transition-state theory on RPBE//r²SCAN+rVV10 gives the etch step (*Ge)2(*GeH)GeH + HBr(g) → (*Ge)2(*GeH)GeBr + H2(g) (HBr replacing H) on germanium (100) surface in the 2×1 reconstruction with one hydrogen atom at each end of every dimer (1.28 nm² cell) (remark: r2SCAN+rVV10 missed its lab check on barriers; a lower path may exist) a log10 of the rate of crossing the barrier in s⁻¹ (from the gas at 1 Torr, per free site, 25 °C) of -16.9, a log10 of the rate of crossing the barrier in s⁻¹ (from the gas at 1 Torr, per free site, 250 °C) of -8.2 and a log10 of the rate of crossing the barrier in s⁻¹ (from the gas at 1 Torr, per free site, 600 °C) of -3.4.
DFT-r2SCAN predicts that a monolayer of SnTe isostructural with SnS (at +2% strain along the armchair axis with the other axis held, in a form with no polar shift, on the polar form's lattice) (remark: not checked against measurements) has an energy relative to the polar form of 75.40 meV per 4-atom cell.
one-shot HSE06 on r²SCAN+rVV10 orbitals and geometries gives a t-ZrO2 (112) slab in vacuum (P42/nmc, 8 cation layers) (indexed on a 3.6 × 3.6 × 5.2 Å cell, with 3 NH3 taken up on each face per 37 Å² cell) (remark: not checked against measurements) an energy of the crystal that it was cut from relative to the bulk monoclinic (P21/c) phase of 96.6 meV per cation.
r²SCAN+rVV10 gives HfO2:Ce in the polar orthorhombic phase at 12.5% cation substitution, the dopants filling adjacent (100) cation planes in turn (stress-free, Hf28Ce4O64 cell, uniform polarization reversal with the polar and spacer layers swapping roles) (remark: another path to the same state is lower) a volume per cation site (at the transition state) of 36.38 Å³ and a theoretical band gap (at the transition state) of 2.44 eV.
r²SCAN-D4/SMD//B3LYP-D4 gives the wet-etch step in which aqueous F⁻ breaks the Si-Ge bond of the SiGe cluster model Si(GeH3)(OH)2-GeH3 (3 further explicit waters, etchant at 1 mol/L, associative path) (remark: this method missed its lab check; ωB97M-V's barriers for Ge and SiGe are far above those from measured etch rates) a Gibbs energy barrier at 25 °C (largest rise from the reactants or any minimum reached first) of 40.8 kJ/mol and a log10 of the Eyring rate per bond in s⁻¹ (25 °C, 1 mol/L of etchant) of 5.6.
harmonic transition-state theory on r²SCAN+rVV10//rev-vdW-DF2 gives the reaction Co(tmeda)* → Co(CH3N(CH3)CH2CHN(CH3)CH3)* + H* on Al/Co-terminated CoAl(110) (tmeda: tetramethylethylenediamine) (remark: the same calculation in rev-vdW-DF2 missed its lab check on barriers; the energy of spin polarization is rev-vdW-DF2's; may be too high, as its change with spin is borrowed; the barrier may be too low, as DFT didn't follow the whole path; the slab's lower magnetic state isn't used) a log10 of the forward rate constant in s⁻¹ (200 °C) of 2.9, a log10 of the forward rate constant in s⁻¹ (300 °C) of 4.7, a log10 of the forward rate constant in s⁻¹ (400 °C) of 6.0 and a log10 of the backward rate constant in s⁻¹ (300 °C, per site at unit coverages) of 4.6.
ωB97X-D3(BJ) gives the gas-phase oxidative addition IrCp(CO) + CH4 → IrH(CH3)Cp(CO) a reaction entropy at 298 K and 1 bar of -154.3 J/(mol K) and a zero-point contribution to the reaction enthalpy of 6.3 kJ/mol.
ωB97M-V//r²SCAN+rVV10 predicts that the reaction N-H* + SiMe3(NMe2) → N-SiMe3* + HNMe2 (first ligand exchange) on Si(100)-(2×1) with one NH2 and one H per dimer, all NH2 on the same side of the dimer row (1.18 nm² cell) (remark: not checked against measurements) has an adsorption energy before reaction (negative if bound) of -0.54 eV, a reaction energy (from the separated reactants to the separated products) of -0.40 eV, a reaction energy (from the separated reactants to the adsorbed products, before desorption) of -0.84 eV and a desorption energy of the gaseous product of 0.44 eV.
ωB97M-V/SMD//B3LYP-D4 predicts that the first transition state in the aqueous cleavage of the Ge-Si bond of Ge(OSiH3)2(SiH3)-SiH3 (a cluster model of SiGe under its native oxide) by OH⁻ (3 further explicit waters, etchant at 1 mol/L, associative path; at this point: Ge-O forms and H transfer) has a Ge-Si Wiberg bond order (bond to the leaving group) of 0.93, an intrinsic atomic orbital charge on the central Ge of 0.83 e, an intrinsic atomic orbital charge on the leaving Si of 0.43 e and a Ge-O Wiberg bond order (forming bond) of 0.19.
DFT-r2SCAN predicts that the (0001) SF in TiSi2 [P6_222] (with a shift of 1/6[2-1-10]) (remark: rough) has an expansion normal to the fault of -0.04 Å.
DD-PBE0 on HSE06 geometries gives a N self-interstitial complexed with a N self-interstitial in GaN (charge +1, spin 1/2, about C1 symmetry, nucleus: Ga with 4 N at 1.93 to 1.95 Å, 2.85 Å from the atom with the most spin) a quadrupole coupling eQVzz/h of ⁶⁹Ga of 15.7 MHz and a net spin on the atom (in its Voronoi cell) of 0.012 electrons.
r²SCAN-D4//ωB97X-D3(BJ) gives the encounter complex of Pt(CH3)2 and SiH2Cl2 en route to the oxidative-addition product Pt(SiH2Cl)(CH3)2Cl in the gas phase (singlet) (remark: not checked against measurements) an enthalpy at 298 K relative to the separated reactants of -108.3 kJ/mol.